Calculated properties

## aqueous conversion of [Ti(H2PO4)2(OH)3(H2O)]⁻ (octahedral, singlet, ligand bound by 2 phosphoryl O, protonated at phosphoryl O ×4) to [Ti(HPO4)(H2PO4)(OH)2(H2O)]⁻ (octahedral, singlet, ligand bound by 3 phosphoryl O, protonated at phosphoryl O ×3), balanced by liquid water; ligand, in any protonation state: phosphate
r2SCAN-D4/SMD//B3LYP-D4 with no outer waters results
remark: not checked against measurements
standard Gibbs energy difference (products − reactants) at 25 °C: -4.8 kJ/mol

## aqueous conversion of [Zr(C2H4NO2)(C2H5NO2)(OH)(H2O)3]²⁺ (pentagonal bipyramidal, singlet, ligand bound by 1 amine N and 2 carboxyl O, protonated at amine N) to [Zr(C2H5NO2)2(OH)2(H2O)3]²⁺ (dodecahedral, singlet, ligand bound by 3 carboxyl O, protonated at amine N ×2), balanced by liquid water; ligand, in any protonation state: glycinate
ωB97M-V/SMD//B3LYP-D4 with 12 explicit outer waters and a learned potential's vibrations results
remark: not checked against measurements; unsure by about 10 kJ/mol
standard Gibbs energy difference (products − reactants) at 25 °C: 20.0 kJ/mol

## aqueous conversion of [Ti(C3H2O4)(H2O)4]⁺ (octahedral, doublet, ligand bound by 2 carboxyl O) to [Ti(C3H3O4)(OH)(H2O)4]⁺ (octahedral, doublet, ligand bound by 1 carboxyl O, protonated at carboxyl O), balanced by liquid water; ligand, in any protonation state: malonate
PBE0-D3(BJ)/SMD//B3LYP-D4 with no outer waters results
remark: not checked against measurements
standard Gibbs energy difference (products − reactants) at 25 °C: 14.9 kJ/mol

## aqueous conversion of [ScCl2(OH)(H2O)3] (distorted octahedral, singlet) to [ScCl2(OH)(H2O)4] (pentagonal bipyramidal, singlet), balanced by liquid water
LC-ωPBE-D3(BJ)/SMD//B3LYP-D4 with no outer waters results
remark: not checked against measurements
standard Gibbs energy difference (products − reactants) at 25 °C: 34.6 kJ/mol

## the aqueous conversion of [Ge(C6H4O2)2(OH)(H2O)]⁻ (octahedral, singlet, ligand bound by 4 phenolic O) to [Ge(C6H4O2)(C6H5O2)(OH)2]⁻ (trigonal bipyramidal, singlet, ligand bound by 3 phenolic O, protonated at phenolic O), balanced by liquid water; ligand, in any protonation state: catecholate
PBE0-D3(BJ)/SMD//B3LYP-D4 with no outer waters results
remark: not checked against measurements
standard Gibbs energy difference (products − reactants) at 25 °C: 6.0 kJ/mol

## aqueous conversion of [Fe(C2H3O2)2(H2O)4] (octahedral, quintet, ligand bound by 2 carboxyl O) to [Fe(C2H3O2)2(H2O)2] (octahedral, quintet, ligand bound by 4 carboxyl O), balanced by liquid water; ligand, in any protonation state: acetate
ωB97M-V/SMD//B3LYP-D4 with no outer waters results
remark: not checked against measurements
standard Gibbs energy difference (products − reactants) at 25 °C: -4.5 kJ/mol

## aqueous conversion of [Sn(C6H6O7)(H2O)2] (square pyramidal, singlet, ligand bound by 1 alcohol OH and 2 carboxyl O, protonated at carboxyl O and coordinated alcohol O) to [Sn(C6H6O7)(H2O)2] (seesaw, singlet, ligand bound by 1 alcohol O and 1 carboxyl O, protonated at carboxyl O ×2), ligand, in any protonation state: citrate
ωB97M-V/SMD//B3LYP-D4 with 12 explicit outer waters and a learned potential's vibrations results
remark: not checked against measurements; unsure by about 10 kJ/mol
standard Gibbs energy difference (products − reactants) at 25 °C: 10.0 kJ/mol

## aqueous conversion of [RuO(C3H2O4)(H2O)3] (octahedral, triplet, ligand bound by 2 carboxyl O) to [Ru(C3H2O4)(OH)2(H2O)] (trigonal bipyramidal, singlet, ligand bound by 2 carboxyl O), balanced by liquid water; ligand, in any protonation state: malonate
LC-ωPBE-D3(BJ)/SMD//B3LYP-D4 with no outer waters results
remark: not checked against measurements
standard Gibbs energy difference (products − reactants) at 25 °C: 25.9 kJ/mol

## aqueous conversion of [RuO2(C2O4)(H2O)] (trigonal bipyramidal, triplet, ligand bound by 2 carboxyl O) to [RuO(C2O4)(OH)2] (square pyramidal, singlet, ligand bound by 2 carboxyl O), balanced by liquid water; ligand, in any protonation state: oxalate
LC-ωPBE-D3(BJ)/SMD//B3LYP-D4 with no outer waters results
remark: not checked against measurements
standard Gibbs energy difference (products − reactants) at 25 °C: 2.1 kJ/mol

## aqueous conversion of [Sn(C2H6O7P2)(OH)(H2O)]⁻ (distorted seesaw, singlet, ligand bound by 2 phosphoryl O, protonated at alcohol O and phosphoryl O ×2) to [Sn(C2H6O7P2)(OH)]⁻ (trigonal pyramidal, singlet, ligand bound by 2 phosphoryl O, protonated at alcohol O and phosphoryl O ×2), balanced by liquid water; ligand, in any protonation state: 1-hydroxyethane-1,1-diphosphonate
r2SCAN-D4/SMD//B3LYP-D4 with no outer waters results
remark: not checked against measurements
standard Gibbs energy difference (products − reactants) at 25 °C: -2.9 kJ/mol

## the aqueous conversion of [VO(C4H4O6)(H2O)3] (distorted octahedral, doublet, ligand bound by 1 alcohol O and 1 carboxyl O, protonated at alcohol O and carboxyl O) to [VO(C4H4O6)(H2O)2] (square pyramidal, doublet, ligand bound by 1 alcohol O and 1 carboxyl O, protonated at alcohol O and carboxyl O), balanced by liquid water; ligand, in any protonation state: L-tartrate
r2SCAN-D4/SMD//B3LYP-D4 with no outer waters results
remark: not checked against measurements
standard Gibbs energy difference (products − reactants) at 25 °C: -1.4 kJ/mol

## aqueous conversion of [As(H2PO4)2(OH)4]⁻ (octahedral, singlet, ligand bound by 2 phosphoryl O, protonated at phosphoryl O ×4) to [As(HPO4)(H2PO4)(OH)3]⁻ (trigonal bipyramidal, singlet, ligand bound by 2 phosphoryl O, protonated at phosphoryl O ×3), balanced by liquid water; ligand, in any protonation state: phosphate
r2SCAN-D4/SMD//B3LYP-D4 with no outer waters results
remark: not checked against measurements
standard Gibbs energy difference (products − reactants) at 25 °C: 21.8 kJ/mol